| compound | symmetry | method | remark | electron effective mass m* [m0] |
|---|---|---|---|---|
| BeZn3S4 | I-42m, #121 | BLYP | - | 0.23 |
| Li2ThBr6 | P-31m | optB88-vdW | doubtful | 8.57 |
| B4N3P | Cm, #8 | AM05 | - | 0.35 |
| CaS3 | P-42_1m, #113 | DFT-HSE06 | - | 0.50 |
| SrSnSe2 | R-3m, #166 | mTASK | - | 0.30 |
| Ba2Lu2O5 | P4/mmm, #123 | SCAN+rVV10 | - | 0.67 |
| LiBSe2 | I-42d, #122 | DFT-PBEsol | - | 0.40 |
| Al2Ga2P2AsSb | Pmm2 | MN15-L | - | 0.29 |
| Cd6S5Te | Cm | vdW-DF | - | 0.11 |
| Mg2CdZnSe4 | I-42m, #121 | TASK | - | 0.22 |
| MgIn2GeN4 | I-42m, #121 | DFT-HSE06 | - | 0.17 |
| MgSnHg2S4 | I-42m, #121 | TASK | - | 0.44 |
| ZrGe2S5Te | Cm, #8 | r2SCAN+SOC | - | 0.49 |
| Pb2Sn3HgS6 | Cm | vdW-DF-cx | - | 0.22 |
| CsMgSb | P4/nmm, #129 | DFT-r2SCAN | - | 0.31 |
| CdHg4STe4 | Imm2 | SOGGA11 | doubtful: the gap is so narrow that the bands may be inverted | 0.04 |
| CsRbMg2Sb2 | P4mm, #99 | DFT-PBEsol | - | 0.28 |
| CaCu2GeS4 | I222, #23 | PBEsol+D3(BJ) | - | 0.21 |
| MgThI4Br2 | C2/m, #12 | HSE06+D3(BJ) | - | 0.97 |
| MgPdF6 | Fm-3m, #225 | HLE17 | - | 1.34 |
| CsCuTe | P-6m2, #187 | DFT-PBEsol | - | 0.12 |
| LuSc2F9 | R-3 | DFT-PBEsol | doubtful | 5.15 |
| La2ScIn3Te6 | Cm, #8 | TM | doubtful | 0.56 |
| PbZnBr2I2 | C2/m, #12 | HSE06+D3(BJ) | doubtful | 0.60 |